First-principles data

1. La2Pd4SnSi3 in No. 115: DFT (r2SCAN) absorptive part of the interband relative permittivity at 0.5 eV 50, absorptive part of the interband relative permittivity at 0.75 eV 36, absorptive part of the interband relative permittivity at 1 eV 26, absorptive part of the interband relative permittivity at 1.25 eV 19, absorptive part of the interband relative permittivity at 1.5 eV 14, absorptive part of the interband relative permittivity at 2 eV 14
2. SrTiPt2Al in No. 119: DFT (r2SCAN) electric field gradient Vzz at Sr 5.81 ×10²¹ V/m², Sr-site field-gradient asymmetry parameter 0.00, magnitude of the Sr quadrupole coupling constant 42.8 MHz, highest Sr NQR frequency 7.14 MHz, electric field gradient Vzz at Ti 1.87 ×10²¹ V/m², Ti-site field-gradient asymmetry parameter 0.00